Calculated properties

PBEsol predicts that the (010) surface of W<sub>2</sub>TiVO<sub>8</sub> (space group Imm2) (slab thickness = 10.1 Å) (remark: doubtful) has a density of states within about 0.2 eV of the Fermi energy of 0.550 states/eV per atom, a spin polarization near the Fermi level of 35.81 % and a max. atomic spin moment m<sub>s</sub> of 1.203 Bohr magnetons. LDA predicts that the (100) surface of FePt<sub>2</sub>Ni (space group I-4m2) (slab thickness = 3.7 Å) has a density of states within about 0.2 eV of the Fermi energy of 1.288 states/eV per atom and a max. atomic spin moment m<sub>s</sub> of 3.108 Bohr magnetons. rev-vdW-DF2 predicts that the (001) surface of TiAu<sub>2</sub>Zn<sub>2</sub> (space group Cmcm) (slab thickness = 8.6 Å) has a density of states within about 0.2 eV of the Fermi energy of 0.668 states/eV per atom. r2SCAN+rVV10 predicts that the (11-20) surface of Ag<sub>2</sub>CuAl<sub>2</sub> (space group R3m) (slab thickness = 7.1 Å) has a density of states within about 0.2 eV of the Fermi energy of 0.335 states/eV per atom. HISS predicts that the (100) surface of Y<sub>5</sub>CS<sub>5</sub> (space group C2/m) (slab thickness = 11.5 Å) has a density of states within about 0.2 eV of the Fermi energy of 0.182 states/eV per atom. r2SCAN predicts that a (101) surface slab of WSi (about 11 Å thick, with germanium in place of the outermost silicon) has a density of states within about 0.2 eV of the Fermi energy of 0.329 states/eV per atom. HSE12 gives Zr<sub>2</sub>Pt<sub>2</sub>Ga (space group C2/c) a density of states within about 0.2 eV of the Fermi energy of 0.586 states/eV per atom. vdW-DF3-opt2 gives the (100) surface of La<sub>2</sub>PtPd<sub>2</sub> (space group Immm) (slab thickness = 12.4 Å) (remark: doubtful) a density of states within about 0.2 eV of the Fermi energy of 0.566 states/eV per atom. PBEsol gives the (001) surface of ZrB12 (space group Fm-3m) (7.4 Å film) a density of states within about 0.2 eV of the Fermi energy of 0.231 states/eV per atom. LDA predicts that the (11-20) surface of Sc3S2 (space group R-3m) (5.3 Å film) has a density of states within about 0.2 eV of the Fermi energy of 1.071 states/eV per atom. PBEsol gives the (110) surface of ordered YGa<sub>0.2</sub>Al<sub>0.8</sub> (space group P4/mmm) (slab thickness = 10.1 Å) a density of states within about 0.2 eV of the Fermi energy of 0.600 states/eV per atom. LDA predicts that the (11-20) surface of Mg<sub>5</sub>Zn (space group P-6m2) (slab thickness = 4.7 Å) (remark: doubtful) has a density of states within about 0.2 eV of the Fermi energy of 0.607 states/eV per atom. PBEsol gives a (100) surface slab of CaNi<sub>2</sub>Ga<sub>2</sub> (about 8 Å thick, with europium in place of the outermost calcium) a density of states within about 0.2 eV of the Fermi energy of 0.845 states/eV per atom, a spin polarization near the Fermi level of 32.46 % and a max. atomic spin moment m<sub>s</sub> of 6.762 Bohr magnetons. TM gives the (100) surface of CaPt<sub>2</sub>GaSi (space group P4/nmm) (slab thickness = 4.1 Å) (remark: doubtful) a density of states within about 0.2 eV of the Fermi energy of 0.535 states/eV per atom. r2SCAN+D3(BJ)-ATM gives the (110) surface of CaScHf<sub>2</sub>N<sub>4</sub> (space group Imma) (slab thickness = 6.9 Å) a density of states within about 0.2 eV of the Fermi energy of 0.218 states/eV per atom. HSE06 predicts that the (100) surface of La3Ni2Ge2 (space group Immm) (8.5 Å film) has a density of states within about 0.2 eV of the Fermi energy of 0.593 states/eV per atom.